DFT results

strontium silver tin fluoride (SrAg2SnF8) (space group #10)
functional: r²SCAN
EFG tensor eigenvalue Vzz for Ag: 9.23 ×10²¹ V/m²
Ag quadrupolar asymmetry parameter ηQ: 0.03
EFG tensor eigenvalue Vzz for Sr: -7.68 ×10²¹ V/m²
Sr quadrupolar asymmetry parameter ηQ: 0.38
Sr quadrupolar coupling magnitude: 56.6 MHz
highest nuclear quadrupole resonance frequency of strontium: 9.32 MHz